DFT results

Formula & Space group & System & Method & Result \\
\hline
MnCoP & P-62m, #189 & on the lattice of MnRhP & r²SCAN & elastic tensor component C13 31.25 GPa; elastic tensor component C33 173.3 GPa; elastic tensor component C44 41.07 GPa; maximum atom-resolved spin moment 3.865 Bohr magnetons; isotropic Poisson ratio (VRH) 0.134; longitudinal sound speed in the polycrystalline material 4.387 km/s \\
Mg2GaN & R-3m, #166 & - & r²SCAN & elastic tensor component C13 18.40 GPa; elastic tensor component C33 112.3 GPa; elastic tensor component C44 15.40 GPa; isotropic Poisson ratio (VRH) 0.272; longitudinal sound speed in the polycrystalline material 5.746 km/s; aggregate shear-wave velocity V_S 3.217 km/s \\